First-principles data

We ran r2SCAN on tetragonal Zr6RuIr (#139) and found that its absorption of a small sphere in water (400 to 700 nm) is 13 μm²/μm³ and its absorption of a small sphere in water (700 to 1350 nm) is 4.9 μm²/μm³.
We ran r2SCAN on monoclinic La3Ir2Cu4 (#12) and found that its states at Fermi level with spin-orbit coupling is 0.47 per eV per atom and its cohesive energy with spin-orbit coupling is 4.82 eV/atom.
We ran r2SCAN+rVV10 on trigonal ordered CsYTe1.5Se0.5 (#156) and found that its energy above hull is 11 meV/atom, its cohesive energy is 4.31 eV/atom, its density is 5.09 g/cm³ and its formation energy with spin-orbit coupling is -1.750 eV/atom.
When triclinic C8H6BrN (#2) is calculated with r2SCAN+rVV10, the energy of formation is 0.05 eV per atom.
We ran HSE06 on trigonal BaSr2Sb2 (#164) and found that its calculated least direct gap is 2.13 eV, its calculated band gap with spin-orbit coupling is 1.58 eV and its calculated least direct gap with spin-orbit coupling is 2.06 eV.
When Sc5MgNi4 (P4/mmm) is calculated with r2SCAN, the mean Bader basin volume (Sc) is 12.0 Å³, the mean Bader basin volume (Mg) is 23.8 Å³ and the mean Bader basin volume (Ni) is 22.1 Å³.
When cubic Ba6Mg23In (#225) is calculated with r2SCAN (remark: metallic, and in good metals electrons carry most of the heat), the bulk over shear modulus is 1.81, the longitudinal sound speed is 4.10 km/s, the transverse sound speed is 2.31 km/s, the mean sound speed is 2.57 km/s, the Debye temperature is 246 K and the minimum lattice thermal conductivity is 0.50 W/(m K).
When YbRh3B2 (P6/mmm) is calculated with r2SCAN, the permittivity at 633 nm (ε1) is -0.62 and the permittivity at 633 nm (ε2) is 20.
We ran r2SCAN+rVV10 on Rb6Zn4Sn5S17 (I-4m2) and found that its energy of formation is -0.97 eV per atom.
We ran r2SCAN on GeO2 (I4/m) and found that its bulk modulus is 148 GPa. Experiment gives GeO2 (amorphous) a bulk modulus of 24 GPa (adiabatic).
When triclinic AuI3 (#2) is calculated with r2SCAN+rVV10, the calculated least direct gap is 0.66 eV and the calculated band gap with spin-orbit coupling is 0.32 eV.
We ran r2SCAN+rVV10 on triclinic C10H10N4 (#2) and found that its electrons per atom (filled shells, C 2p) is 2.7, its band centre from the valence band top (filled shells, C 2p) is -5.31 eV, its electrons per atom (filled shells, H 1s) is 0.7, its band centre from the valence band top (filled shells, H 1s) is -6.14 eV, its electrons per atom (filled shells, N 2p) is 3.8 and its band centre from the valence band top (filled shells, N 2p) is -4.08 eV.
When cubic VFeRhZn (#216) is calculated with r2SCAN, the mean Bader charge (V) is 1.07 e, the mean Bader charge (Fe) is -0.07 e, the mean Bader charge (Rh) is -1.09 e and the mean Bader charge (Zn) is 0.10 e.
When hexagonal BaNbS3 (#194) is calculated with r2SCAN, the field gradient Vzz (Ba) is 1.41 ×10²¹ V/m², the field gradient's asymmetry (Ba) is 0.00, the quadrupole coupling size (Ba) is 8.03 MHz, the highest NQR line (Ba) is 4.02 MHz, the field gradient Vzz (Nb) is -13.0 ×10²¹ V/m² and the field gradient's asymmetry (Nb) is 0.00.
When orthorhombic La3Co3Ga (#63) is calculated with r2SCAN, the electrons per atom (filled shells, La 5d) is 2.3, the band centre from the Fermi level (filled shells, La 5d) is -1.86 eV, the electrons per atom (filled shells, La 4f) is 0.2, the band centre from the Fermi level (filled shells, La 4f) is -1.35 eV, the electrons per atom (filled shells, Co 3d) is 7.8 and the band centre from the Fermi level (filled shells, Co 3d) is -2.14 eV.
We ran r2SCAN on tetragonal Mn2FeAl (#99) and found that its width of hyperbolic range is 0.00 eV and its mean interband ε2 from 800 to 2500 nm is 38.
We ran r2SCAN on Mg2MnNi3 (P63/mmc) and found that its permittivity at 633 nm (ε1) is -6.8 and its permittivity at 633 nm (ε2) is 21.
We ran r2SCAN on ZrPd12Sn3 (P4/mmm) and found that its absorption of a small sphere in water (400 to 700 nm) is 13 μm²/μm³ and its absorption of a small sphere in water (700 to 1350 nm) is 2.9 μm²/μm³.
When orthorhombic ordered NbSI0.5Br0.5 (#44) is calculated with r2SCAN+rVV10 shifted to the HSE06 gap, the refractive index at long wavelengths is 3.03, the electronic permittivity is 9.19, the refractive index at 589 nm is 3.44, the birefringence at long wavelengths is 0.232, the birefringence at 589 nm is 1.687 and the onset of direct absorption at 1 per μm is 0.92 eV.
When orthorhombic Mn2SnO4 (#55) is calculated with r2SCAN+U, the electrons per atom (filled shells, O 2p) is 5.2 and the band centre from the valence band top (filled shells, O 2p) is -4.04 eV.
When orthorhombic BaBiP (#63) is calculated with r2SCAN+rVV10, the interband ε2 (0.5 eV) is 51, the interband ε2 (0.75 eV) is 19, the interband ε2 (1 eV) is 7.9, the interband ε2 (1.25 eV) is 4.3, the interband ε2 (1.5 eV) is 3.1 and the interband ε2 (2 eV) is 2.1.
We ran r2SCAN on tetragonal Ta2FePdSn2 (#122) and found that its distance to the next valence band is 0.00 eV.
We ran r2SCAN+rVV10 on tetragonal Sr4Bi2N (#139) and found that its field gradient Vzz (Bi) is -1.95 ×10²¹ V/m², its field gradient's asymmetry (Bi) is 0.00, its quadrupole coupling size (Bi) is 19.9 MHz, its highest NQR line (Bi) is 3.32 MHz, its field gradient Vzz (N) is 1.06 ×10²¹ V/m² and its field gradient's asymmetry (N) is 0.00.
When TlSnBr3 (R3c) is calculated with r2SCAN+rVV10, the calculated least direct gap is 3.19 eV and the calculated band gap with spin-orbit coupling is 2.77 eV.